[RPBE//rev-vdW-DF2] *CHCHCHCHCCHCH → *CHCHCCHCHCHC + *H over Rh(100) (remark: not checked against measurements): reaction energy at infinite separation of the adsorbed species = -0.08 eV
[r2SCAN + one-dimensional multiphonon theory with HSE06 coupling] monoclinic hafnium oxide, Sn_Hf–C_O pair, O site, CN = 3 (Hf), d_avg = 2.08 Å, M = 2 μB (q = 0), 1 μB (q = -1), metastable at q = -1 (remark: one charge is never the lowest (negative U); the spin is unsure; such values missed their lab check badly, and real capture can be far faster): direct non-radiative multiphonon capture cross-section for electrons at 300 K, defect initially in charge state 0 = 3.2e-20 cm²